Calculated properties

Hf3NbC2N2 in R-3m, (01-18) surface, ending in Hf3NbC2N2 over Hf3NbC2N2; DFT (r2SCAN); outer atoms move out from slab middle (Hf) -0.10 Å; outer atoms move out from slab middle (N) 0.00 Å; outer atoms move out from slab middle (C) 0.05 Å; outer atoms move out from slab middle (Nb) -0.16 Å
lead tin telluride Pb3SnTe4 in Pmn2_1, (010) surface, outermost layer 2 Te, subsurface 2 Pb; r2SCAN+rVV10; tensile surface stress averaged over directions 0.3 N/m
RhGeTe in Pbca, H at an interstitial site; hybrid DFT (HSE06); transition level above valence band (+1/0) 0.66 eV; transition level below conduction band (+1/0) 0.00 eV
Y5ScN6 in C2/m, O on N's site, site 8j at 0.24 0.34 0.75, in the growth that favours it most; r2SCAN with HSE06 band edges (remark: Its formation energy is below zero at every Fermi level, so either the crystal takes up this defect in bulk, or a competing phase that would limit it isn't listed); formation energy with Fermi level in mid gap -1.30 eV
copper cadmium indium sulfide CuCd2InS4 in I-42m, (001) surface, outermost layer a half layer of Cd, subsurface 2 S, from the bulk band edges; DFT (r2SCAN); ionization potential 4.7 eV
(010) ordered Sc0.25Ga0.75N surface in Cm, outermost layer ScGa3N4, subsurface ScGa3N4, from the bulk band edges; hybrid DFT (HSE06); ionization potential 5.7 eV
Cu7Si in Fm-3m, (100) surface, ending in Cu3Si over 4 Cu; DFT (r2SCAN); work function 4.5 eV
double perovskite Sr2CaMoO6; r2SCAN with HSE06 band edges (remark: only lower bounds); p type limit above valence band 1.97 eV; n type limit below conduction band -0.55 eV
diamond (C), P–S complex (P_C–S_C); DFT (r2SCAN) (remark: P_C–S_C(+3) may not be converged); binding energy (positive if they attract) (P_C(+1) + S_C(+2) → P_C–S_C(+3)) -3.25 eV
(110) antiperovskite Ca3PbO surface, outermost layer a half layer of Ca, subsurface CaPbO; DFT (r2SCAN); surface energy 0.9 J/m2
SnB2O3F2 in P31m, In at the Sn position, under the most favorable growth conditions for the defect; r2SCAN+rVV10 with HSE06 band edges; formation energy with Fermi level in mid gap 0.37 eV
alpha-rhombohedral B, electron trapped by its own lattice distortion; DFT (r2SCAN) (remark: no self-trapped carrier was found); trapping energy 0.00 eV
Bi2O2Te in I4/mmm, (101) surface, ending in half a plane of Te over O, from the bulk band edges; hybrid DFT (HSE06); electron affinity 4.9 eV
Sr4Ir in Cmce; r2SCAN+rVV10; formation energy -0.1 eV/atom
ScOCl in Pmmn, Mg at the Sc position; r2SCAN+rVV10 with HSE06 band edges (remark: further charges may be stable); zero phonon line (electron capture at charge 0) 4.72 eV; relaxation energy (electron capture at charge 0) 1.03 eV; mean phonon energy (electron capture at charge 0) 35 meV; lower bound on the Huang Rhys factor (electron capture at charge 0) 29.3; classical barrier to nonradiative capture (electron capture at charge 0) 3.31 eV; emission peak if radiative (electron capture at charge 0) 3.69 eV
Bi2OS2 in P4/nmm, Cr at the Bi position, on the 2c site with fractional coordinates (0.25, 0.25, 0.09); r2SCAN+rVV10 with HSE06 band edges; unpaired electrons (charge +4) 3